First-principles data

At the r2SCAN level, LiSi2N3 (Cmc21, no. 36) shows a high-frequency dielectric constant ε∞ (r2SCAN) of 4.02.
At the r2SCAN level, a Pr2Ir3Al9(001) slab (Cmcm, no. 63) shows a surface energy σ of 1.6 J m-2.
According to r2SCAN, a RbLuZnSe3(010) slab (Cmcm, no. 63) has a surface energy σ of 0.3 J m-2.
At the r2SCAN level, Tl2MgSnS4 (I-42m, no. 121) shows a magnetic moment per atom of 0.0 μB/atom.